Computed values

compound & symmetry & case & functional & result \\
\hline
zircon-type LuPO$_{4}$ & - & +3% uniaxial deformation along [001], cell otherwise fixed & DFT (r2SCAN) & ΔE vs. the undeformed cell 11.81 meV per atom; uniaxial stress σ (positive in tension) 10.55 GPa \\
zinc-blende CdTe & F-43m & +2% uniaxial strain along [001] & Stillinger-Weber (force field) & ΔE vs. the undeformed cell 1.381 meV per atom; uniaxial stress σ (positive in tension) 0.649 GPa \\
MgB$_{2}$GeO$_{6}$ & R-3, #148 & (11-20) biaxial strain, ε = +4.5% & DFT (LDA) & ΔE vs. the undeformed cell 33.65 meV per atom; mean biaxial stress (tension positive) 12.80 GPa \\
wurtzite-stannite MgCu$_{2}$SiS$_{4}$ & - & +1.5% biaxial strain parallel to (001), zero out-of-plane strain & DFT (LDA) & ΔE vs. the undeformed cell 4.799 meV per atom; mean biaxial stress (tension positive) 2.743 GPa \\